Simulation summary

OH-terminated amorphous SiO2 (4.1 OH nm⁻²), band of the Si-O stretch of OH bonded to Si (mixed with the bend of OH bonded to Si; motion of the slab's own bonds; the higher in wavenumber of 2 such; one mode per cell) at the reacting site after the step O-H* + Si(nPr)Cl3 → O-Si(nPr)Cl2* + HCl, 1.5 nm² surface cell / GGA-PBEsol (remark: such values missed their lab check in r2SCAN+rVV10; one small patch, and a learned potential made the glass; the product may have lower forms) / harmonic wavenumber 951 cm-1
Ru(0001) with no preadsorbed species, band of the Zn-C stretch of CH2 bonded to C and Zn (one mode per cell) at the reacting site after the step ZnEt2 → ZnEt* + Et*, 1.0 nm² surface cell / rev-vdW-DF2 (remark: such values missed their lab check in r2SCAN+rVV10; the product may have lower forms) / harmonic wavenumber 494 cm-1
H/Si(001)-(2×1) (fully covered apart from the reacting sites), band of the Si-Cl stretch of Cl bonded to Si (mixed with the antisymmetric Si-C stretch of C bonded to four Si; 2 modes per cell) at the reacting site after the step SiH2Cl2(g) → SiH2Cl* + Cl* (at the two atoms of one dimer (bare Si and bare C)), 2.4 nm² surface cell / GGA-PBEsol (remark: the product may have lower forms; less sure, as it couples to atoms that were held) / harmonic wavenumber (intensity-weighted mean) 512 cm-1
hydroxylated m-HfO2(001) (7.6 μ-OH per nm²), band of the bend of OH bonded to two Hf (the 3rd highest in wavenumber of 4 such; 3 modes per cell) at the reacting site after the step O-H* + MoO2Cl2 → O-MoO2Cl* + HCl, 1.1 nm² surface cell / GGA-PBEsol (remark: such values missed their lab check in r2SCAN+rVV10; the product may have lower forms) / harmonic wavenumber (intensity-weighted mean) 786 cm-1
OH-terminated amorphous InGaZnO4 (6.9 OH nm⁻²), band of the antisymmetric deformation of CH3 bonded to Si (4 modes per cell) at the reacting site after the step O-H* + O-SiMe2(NMe2)* → (O)2SiMe2* + HNMe2 (earlier: SiMe2(NMe2)2 binds at O-H and loses NMe2 as HNMe2), 1.2 nm² surface cell / rev-vdW-DF2 (remark: such values missed their lab check in r2SCAN+rVV10; one small patch, and a learned potential made the glass; the product may have lower forms) / harmonic wavenumber (intensity-weighted mean) 1407 cm-1